Calculated properties

Formula & Case & Theory & Remark & E$_a$ (from the adsorbed state) [eV] & ΔE$_{TS}$ vs. isolated reactants [eV] & Energy barrier for the reverse reaction [eV] & Overall E$_a$ (max. rise from any state to a later state) [eV] \\
\hline
a-SiO$_2$ surface with OH coverage of 4.1 nm⁻² & etch step (*O)2SiF2 + Cl2(g) → (*O)SiClF2 + *OCl (Cl2 breaking the Si-O back bond; once the site has reacted with 1 HF), at the Si that starts bonded to F at 1.57, F at 1.58, O at 1.60 and O at 1.61 Å, whose 1.60 Å bond breaks, 1.45 nm² cell & HSE06-D3(BJ)//r2SCAN+rVV10 with a CCSD(T) cluster correction & r2SCAN+rVV10 missed its lab check on barriers; a higher saddle may lie on the way; a lower path may exist; a spin crossing wasn't calculated; one patch of a glass that a learned potential made; one site of one small amorphous model; the surface is metastable, as it has a lower form & 3.58 & 3.11 & 1.90 & 3.58 \\